First-principles data

ωB97X-D3(BJ) predicts that the gas-phase ligand exchange Rh(CH2CHCH2)3 + Al(N(CH3)2)3 → Rh(CH2CHCH2)2(N(CH3)2) + Al(CH2CHCH2)(N(CH3)2)2 has a TS entropy at 298 K and 1 bar relative to separated reactants (singlet pathway, step 1 of 2) of -178.6 J/(mol K) and a change in zero-point energy from the free reactants to the transition state of step 1 of 2 on the singlet surface of -1.9 kJ mol⁻¹.

ωB97M-V/SMD//B3LYP-D4 predicts that the solution-phase reaction H2O2 + SiH2(OH)2 → H2O + SiH(OH)3 (solvent: water) (1 M in pure H2O, no dissociation, no explicit solvent waters) (remark: checked against only a few measurements) has a Gibbs free energy change for the reaction at 25 °C of -448.9 kJ mol⁻¹ and a reaction energy (electronic, no ZPE or thermal corrections) of -466.2 kJ mol⁻¹.

ωB97M-V/SMD//B3LYP-D4 gives the second transition state for Zr–O bond cleavage in the ZrO2 cluster model Zr(OH)F2-OZr(OH)3 by HF and H3O⁺ in aqueous solution (3 further explicit waters, etchant at 1 mol/L, its parts already together, a path on which the metal first binds the new group; at this point: 2 H transfers) a Wiberg bond order between the central Zr and the leaving O of 0.58, an IAO net charge q(Zr) of the central atom of 1.85 e and a partial charge on the leaving oxygen from intrinsic atomic orbital analysis of -0.84 e.

r2SCAN molecular dynamics predicts that the recoil ejection of GaF from the surface of rearranged form of bare β-Ga2O3(010), then modified (O replaced by 2 F: 0.7 per nm²) (outward-normal kick to the whole GaF group incl. shared ligands, 3 Ga-O and 1 F-Ga bonds to the surface, Ga 0.53 Å below the highest atom, 1.37 nm² cell, 0 K, one trajectory, 16.23 eV recoil) has a strongest force attracting the GaF species back towards the surface of 6.33 eV/Å, a height gain of the GaF at peak restoring force of 0.960 Å, a polar angle of the GaF flight direction upon escape from the surface of 27 degrees, a surface-parallel component of the GaF translational energy at escape of 0.84 eV, a rotation-vibration kinetic energy of the GaF fragment as it breaks free of the surface of 0.56 eV and a total kinetic energy of the slab atoms at the moment the GaF comes clear of 1.52 eV.

TASK gives an In dangling bond (backed by two P and one O) near the interface of HfO2 on In-terminated InP(001) (1.0 Å into the InP from interface 2, the lower cation-terminated (001) face of InP against HfO2) (remark: one site in one model; a metastable level in HSE06; the carrier is trapped on other atoms nearby; a charge may be bound only by the small cell; the same calculation in HSE06 failed its lab check on Si and SiC) a 0/-1 trap level above the InP valence band edge of 1.64 eV.

HSE06 on r2SCAN+rVV10 geometries predicts that antipolar orthorhombic (Pbca) HfO2 doped with 6.25 cat.% In, charge-compensated by oxygen vacancies on 1.56% of the O sites (Hf30In2O63 SQS supercell, one configuration, matched to the polar phase's (111) plane at -2% biaxial strain, own lowest-energy orientation) (remark: not checked against measurements) has a theoretical band gap (counting any defect levels) of 5.1 eV.

r2SCAN+rVV10 predicts that wurtzite-type AlN with beryllium substituted on 16.7% and zirconium on 16.7% of the cation sites (zero stress, one Al32Be8Zr8N48 SQS supercell, best unconstrained minimum-energy path found for switching 48 f.u.) (remark: not checked against measurements) has a barrier height for polarization switching of 40.5 meV per formula unit.

r2SCAN meta-GGA gives an O atom (bonded to 3 In; 2.95 Å from the defect) at interstitial H (charge -1; as a hydroxyl; nearest metals In at 2.5 Å, In at 2.6 Å, In at 2.8 Å, In at 2.9 Å and In at 3.0 Å) in amorphous In2O3 (remark: not checked against measurements; a learned potential made the glass; it may ionize in a larger cell; metals trap two of the electrons, and in HSE06 such forms are almost never as stable as charge +1; includes a lasting rearrangement of the glass; without the cell's charged background, about 0.2 eV higher per unit of positive charge; with the core hole its sign may differ) an initial-state O 1s core-level shift (CLS) from the mean O binding energy in the defect-free film of -0.44 eV and an initial-state O 1s core-level binding energy shift relative to the same atom in the defect-free structure of -0.07 eV.

ωB97M-V//ωB97X-D3(BJ) predicts that gaseous Fe(C6H6)(C4H6)⁺ (doublet, cation of: (benzene)(butadiene)iron) has a quartet–doublet electronic energy gap (EQ − ED) of 0.17 eV.

rev-vdW-DF2 gives CH3CH(CH3)OH(a) → CH3CH(CH3)O(a) + H(a) on the Ru(0001) surface with a preadsorbed oxygen density of 9.8 atoms/nm² (lateral cell area: 1.02 nm²) a breaking O-H bond distance at the TS of 1.53 Å, an abs(ν_imag) at the TS, rigid slab of 1000 cm-1, a Q_ads^TS (Bader, net) of -0.24 e and a ΔZPE‡ (forward) of -0.21 eV.

r2SCAN on HSE06 geometries gives the (Al(Hf)–Nb(Hf)) defect complex in monoclinic hafnium oxide (charge +1, spin 1/2, about C1 symmetry, nucleus: O with 3 Hf at 2.03 to 2.16 Å, 2.76 Å from the atom with the most spin) (remark: a lower, rearranged state exists; in a test radical the isotropic part was over 25% off the all-electron value) an isotropic ¹⁷O HFCC of -11.4 MHz and an axial component of the ¹⁷O hyperfine tensor, (A∥ − A_iso)/2 of -9.56 MHz.

HSE06 hybrid DFT predicts that Fe substituting for Ga near the a-Al2O3/a-InGa3Zn2O8 interface (d = 0.4 Å from interface 1 into a-InGa3Zn2O8, local coordination 4 × O) (remark: one site in one model; shallow levels aren't counted; includes a wider rearrangement of the stack) has a stable charge state at the VBM of amorphous InGa3Zn2O8 of 3 e and a stable charge state with the Fermi level at the conduction band minimum of a-InGa3Zn2O8 of 0.00 e.